DFT results

Crystal	Symmetry	Case	Method	Result
trigonal ordered Sn0.25Si0.25Ge0.5	P3m1, trigonal	at 1.5 gigapascals	LDA	calculated E_g 0.00 eV
tetragonal BaAl4	I4/mmm, tetragonal	-	PBEsol	cell volume per atom 22.9 Å^3/atom
trigonal B3NP2	P3m1, trigonal	-	PBEsol	incompressibility 198 GPa
tetragonal La2NiSiO6	P4/mmm, tetragonal	-	PET-OMat-S (machine-learned potential)	single-crystal elastic constant C44 76.75 GPa